Calculated properties

SrCu2 (space group Fd-3m) by PBEsol -> near-Fermi-level density of states (DOS, window half-width ≈ 0.2 eV) 0.655 states/eV per atom
Rb2TaMnF6 (space group Fm-3m) by PBEsol+U -> near-Fermi-level density of states (DOS, window half-width ≈ 0.2 eV) 0.544 states/eV per atom, spin polarization ratio near the Fermi energy -94.98 %, maximum site-projected spin moment 4.598 μB
BaIr2Cu (space group R3m) by PBEsol -> near-Fermi-level density of states (DOS, window half-width ≈ 0.2 eV) 1.046 states/eV per atom, average Fermi velocity 2.493 10⁵ m/s
MoRh (space group R-3m) by LDA -> near-Fermi-level density of states (DOS, window half-width ≈ 0.2 eV) 0.887 states/eV per atom, average Fermi velocity 6.172 10⁵ m/s, energy difference ΔE with respect to the Pmma phase 180.0 meV atom⁻¹
BaRh3B2 (space group P6/mmm), +2% biaxial strain in the (0001) plane, other dimensions held by PBEsol -> near-Fermi-level density of states (DOS, window half-width ≈ 0.2 eV) 0.294 states/eV per atom, E_strain 14.85 meV atom⁻¹, ⟨σ_∥⟩ (tension positive) 8.297 GPa
LaAg2GeSi (space group I4mm) by PBEsol -> near-Fermi-level density of states (DOS, window half-width ≈ 0.2 eV) 0.257 states/eV per atom
MgRh5 (space group R32), (0001) biaxial strain, ε = +2.4% by r²SCAN -> near-Fermi-level density of states (DOS, window half-width ≈ 0.2 eV) 1.416 states/eV per atom, E_strain 18.27 meV atom⁻¹, ⟨σ_∥⟩ (tension positive) 8.114 GPa
RhCo3Pt2 (space group P2/m) by WC -> near-Fermi-level density of states (DOS, window half-width ≈ 0.2 eV) 1.338 states/eV per atom, spin polarization ratio near the Fermi energy -35.25 %, maximum site-projected spin moment 1.801 μB
BaCu2InS4 (space group I-42m) by MS-PBEl -> near-Fermi-level density of states (DOS, window half-width ≈ 0.2 eV) 0.413 states/eV per atom
Pd3InSnSe2 (space group R-3m) by PBEsol -> near-Fermi-level density of states (DOS, window half-width ≈ 0.2 eV) 0.607 states/eV per atom, G_VRH 20.62 GPa, E_Hill 57.04 GPa, C11 99.99 GPa, C12 65.63 GPa, C13 61.46 GPa
CaAu2As2 (space group I4/mmm) by PBEsol -> near-Fermi-level density of states (DOS, window half-width ≈ 0.2 eV) 0.315 states/eV per atom, C11 103.5 GPa, C12 62.59 GPa, C13 79.01 GPa, C33 133.7 GPa, C44 -5.73 GPa
AsSeO (space group I4/mmm) by rMGGAC -> near-Fermi-level density of states (DOS, window half-width ≈ 0.2 eV) 0.057 states/eV per atom
Pb2HgSnS4 (space group Pmm2) by PBEsol -> near-Fermi-level density of states (DOS, window half-width ≈ 0.2 eV) 0.138 states/eV per atom
BaLaCuO4 (space group I4mm), (001) biaxial strain, ε = +2% by LDA -> near-Fermi-level density of states (DOS, window half-width ≈ 0.2 eV) 0.246 states/eV per atom
Pt3In (space group Cmmm) by r²SCAN -> near-Fermi-level density of states (DOS, window half-width ≈ 0.2 eV) 0.502 states/eV per atom, average Fermi velocity 5.054 10⁵ m/s, isotropically averaged Drude plasma energy 4.919 eV, orientationally averaged ρλ figure of merit 12.95 10⁻¹⁶ Ω m², energy difference ΔE with respect to the Pm-3m phase 90.02 meV atom⁻¹
VFeF6 (space group R-3) by MS-B86bl -> near-Fermi-level density of states (DOS, window half-width ≈ 0.2 eV) 0.549 states/eV per atom, spin polarization ratio near the Fermi energy -100 %, maximum site-projected spin moment 4.125 μB